Simulation summary

## product state of O-H* + Ru(C6H6)(chd) → O-Ru(C6H6)(chd·H)* on a-HfO2 at 6.7 OH nm⁻², reaction Ru(C6H6)(chd·H)* + H2 → RuH(C6H6)* + chd·H2, surface cell area 1.19 nm², p = 10 Pa
transition-state theory on r²SCAN+rVV10 results
remark: not checked against measurements; a lower path may exist; one patch of a glass that a learned potential made; other bonds change too
log10 of net reaction events per site per second at 150 °C, disregarding competing reactions: -5.8
log10 of net reaction events per site per second at 250 °C, disregarding competing reactions: -4.0
log10 of net reaction events per site per second at 350 °C, disregarding competing reactions: -2.8
log10 of net reaction events per site per second at 450 °C, disregarding competing reactions: -2.0

## bare (100) face of TiN, reaction MoO2Cl2 → MoO2Cl2* (between the inhibitors) at a full inhibitor layer of p-toluidine (bound by toluidine → C7H8N* + ½ H2; 5.6 per nm²), less one molecule per cell,, simulation cell cross-section 1.78 nm²
rev-vdW-DF2//r²SCAN+rVV10 results
remark: not checked against measurements
reaction energy from the separated reactants to the adsorbed products: -2.27 eV

## bare Ru(0001) surface, H2O adsorbed on a full inhibitor layer of benzenethiol (bound by PhSH → C6H5S* + ½ H2; 1.9 per nm²), simulation cell cross-section 1.57 nm²
transition-state theory on rev-vdW-DF2//r²SCAN+rVV10 results
remark: r2SCAN+rVV10 missed its lab check on layers' densities and losses
Arrhenius activation energy for molecular desorption (250 °C): 0.22 eV
log10 k_des (k_des in s⁻¹) for desorption of the intact molecule at 150 °C: 11.7
log10 k_des (k_des in s⁻¹) for desorption of the intact molecule at 250 °C: 12.3
log10 k_des (k_des in s⁻¹) for desorption of the intact molecule at 350 °C: 12.6
log10 k_des (k_des in s⁻¹) for desorption of the intact molecule at 450 °C: 12.8

## bare Cu(111) surface, reaction TiBr4 → TiBr3* + Br* at a full inhibitor layer of aniline (bound by aniline → C6H6N* + ½ H2; 5.4 per nm²), less one molecule per cell,, surface cell area 1.48 nm², p = 10 Pa
transition-state theory on r²SCAN+rVV10 results
remark: not checked against measurements; an inhibitor lifts off the surface, over an unknown barrier; from a constrained structure, not a true saddle; includes a rearrangement of the surface; the inhibitors move aside, over an unknown barrier; the top may be a constrained point on the way into the layer; with estimated vibrations
log10 of the pre-exponential factor for the reaction from the adsorbed state in s⁻¹ at 400 °C: 12.2
log10(k/s⁻¹) from the adsorbed state at 400 °C: 8.6

## amorphous SiO2 with a methylated surface, used as a model of SiOCH, having 2.8 Si-CH3 and 1.4 OH per square nanometer, tris(dimethylamino)silane adsorbed on a full inhibitor layer of (dimethylamino)trimethylsilane (bound by SiMe3(NMe2) + H* → SiC3H9* + C2H7N; 0.7 per nm²), simulation cell cross-section 1.45 nm²
r²SCAN+rVV10 results
remark: one patch of a glass that a learned potential made; the slab may have a lower form
shortest distance from the molecule's N to an inhibitor's H: 2.49 Å
elevation of the precursor's Si above the highest non-hydrogen atom of the undisturbed layer: -0.4 Å
net QTAIM (Bader) charge of the adsorbed species: 0.03 e

## bare W(110), reaction Mo(MeCp)(CO)2(NO) → O* + C8H7MoNO2* (Mo(MeCp)(CO)2(NO) = dicarbonyl(methylcyclopentadienyl)(nitrosyl)molybdenum) at a full inhibitor layer of aniline (bound by aniline → C6H6N* + ½ H2; 2.7 per nm²), less one molecule per cell,, 1.48 nm² cell, gas at 10 Pa
transition-state theory on rev-vdW-DF2//r²SCAN+rVV10 results
remark: not checked against measurements; an upper limit; with estimated vibrations
log10 of net reaction events per site per second at 150 °C, disregarding competing reactions: 4.2
log10 of net reaction events per site per second at 250 °C, disregarding competing reactions: 4.2
log10 of net reaction events per site per second at 350 °C, disregarding competing reactions: 4.1